Bi(0001)/rhombohedral InSe(0001) / r2SCAN+rVV10 with HSE06 band edges (remark: this method failed a lab check: a barrier's change between two metals on one substrate) / electron barrier: -0.0578 eV / hole barrier: 1.18 eV
TaSb2(001)/Rb2O(100), lattice match 2 / r2SCAN+rVV10 with HSE06 band edges (remark: this method failed a lab check: a barrier's change between two metals on one substrate) / electron barrier: 2.10 eV / hole barrier: 0.642 eV
P4/nmm Ta2Se(001) on P63mc GaN(11-20) / r2SCAN+rVV10 with HSE06 band edges (remark: this method failed a lab check: a barrier's change between two metals on one substrate) / electron barrier: 0.837 eV / hole barrier: 2.36 eV
interface between Y and Ga2AsP(001) / r2SCAN with HSE06 band edges (remark: this method failed a lab check: a barrier's change between two contacts on one III–V crystal; this method failed a lab check: a barrier's change between two nitrides or other such compounds on Si or Ge) / electron barrier: 0.574 eV / hole barrier: 1.23 eV
LaMg2(100)/GaP(100) / r2SCAN+rVV10 with HSE06 band edges (remark: this method failed a lab check: a barrier's change between two metals on one substrate) / electron barrier: 1.16 eV / hole barrier: 1.05 eV
HfSi(001)/tetragonal PbTiO3(100) / r2SCAN+rVV10 with HSE06 band edges (remark: this method failed a lab check: a barrier's change between two metals on one substrate) / electron barrier: 0.224 eV / hole barrier: 2.63 eV
Rh(111)–ML WSe2 interface / r2SCAN+rVV10 with HSE06 band edges (remark: this method failed a lab check: a barrier's change between two contacts, against spectra) / electron barrier: 0.966 eV / hole barrier: 0.783 eV
AlF3(11−20) (rhombohedral trifluoride structure)–Sb(0001) interface / r2SCAN+rVV10 with HSE06 band edges / electron barrier: 1.93 eV
Cs(100)/tetragonal BaTiO3(100) / r2SCAN+rVV10 with HSE06 band edges (remark: this method failed a lab check: a barrier's change between two metals on one substrate) / electron barrier: 0.0465 eV / hole barrier: 3.24 eV
Immm Ti3B4(001) on P63/mmc WS2(0001) / r2SCAN+rVV10 with HSE06 band edges (remark: this method failed a lab check: a barrier's change between two metals on one substrate) / electron barrier: 0.474 eV / hole barrier: 1.03 eV
P4/mmm NbRu(101) on P63/mmc AgAlO2(10-10) / r2SCAN+rVV10 with HSE06 band edges (remark: this method failed a lab check: a barrier's change between two metals on one substrate) / electron barrier: 1.02 eV / hole barrier: 1.86 eV
Ta(100)/MgS(100) / r2SCAN+rVV10 with HSE06 band edges (remark: this method failed a lab check: a barrier's change between two metals on one substrate) / electron barrier: 0.0108 eV / hole barrier: 3.82 eV
Pt3Sn(111)–ML TiS3 interface / r2SCAN+rVV10 with HSE06 band edges (remark: the sheet didn't stay whole; this method failed a lab check: a barrier's change between two contacts, against spectra) / electron barrier: 0.182 eV / hole barrier: 0.934 eV
Sb(01-15)/Mg2V2O7(001) / r2SCAN+rVV10 with HSE06 band edges (remark: this method failed a lab check: a barrier's change between two metals on one substrate) / electron barrier: 0.555 eV / hole barrier: 3.67 eV
Fd-3m LuRh2(110) on R3m GeTe(11-20) / r2SCAN+rVV10 with HSE06 band edges (remark: this method failed a lab check: a barrier's change between two metals on one substrate) / electron barrier: 0.681 eV
interface between Au and GaSb(110) / r2SCAN with HSE06 band edges (remark: this method failed a lab check: a barrier's change between two contacts on one III–V crystal; this method failed a lab check: a barrier's change between two nitrides or other such compounds on Si or Ge) / electron barrier: 0.472 eV / hole barrier: 0.0654 eV; vs measured: Au on GaSb: Schottky barrier for electrons 0.6 eV (298 K, vacuum-cleaved surface, photoresponse), Schottky barrier for holes 0.07 eV (interface Fermi level relative to valence band maximum)
SrMg(110)/AlWO4(20-1) / r2SCAN+rVV10 with HSE06 band edges (remark: this method failed a lab check: a barrier's change between two metals on one substrate) / electron barrier: 0.327 eV / hole barrier: 2.00 eV
ScNi2(100)/tetragonal HfO2(100), lattice match 3 / r2SCAN+rVV10 with HSE06 band edges (remark: this method failed a lab check: a barrier's change between two metals on one substrate) / electron barrier: 1.78 eV / hole barrier: 4.53 eV
TiSi(001)/cubic CdSe(110) / r2SCAN+rVV10 with HSE06 band edges (remark: this method failed a lab check: a barrier's change between two metals on one substrate) / electron barrier: -0.207 eV / hole barrier: 1.60 eV
Ni(111)/cubic GaN(111)A / r2SCAN+rVV10 with HSE06 band edges (remark: this method failed a lab check: a barrier's change between two metals on one substrate) / electron barrier: 1.30 eV / hole barrier: 1.71 eV; vs measured: Ni on GaN: Schottky barrier for electrons 1 eV (n-type, capacitance-voltage), Schottky barrier for holes 2.4 eV (chemically cleaned, air-exposed surface, I-V)
Rh(001) on PbWO4(101) (scheelite structure) / r2SCAN+rVV10 with HSE06 band edges / electron barrier: 2.21 eV
TiAl(101) on HfO2(−111) (baddeleyite structure) / r2SCAN+rVV10 with HSE06 band edges / electron barrier: 1.58 eV
Au(100)/tetragonal BaTiO3(100) / r2SCAN+rVV10 with HSE06 band edges (remark: this method failed a lab check: a barrier's change between two metals on one substrate) / electron barrier: 0.156 eV / hole barrier: 3.13 eV
tetragonal MoO2(101)/Li2S(110), lattice match 2 / r2SCAN+rVV10 with HSE06 band edges (remark: this method failed a lab check: a barrier's change between two metals on one substrate) / electron barrier: 2.12 eV / hole barrier: 2.21 eV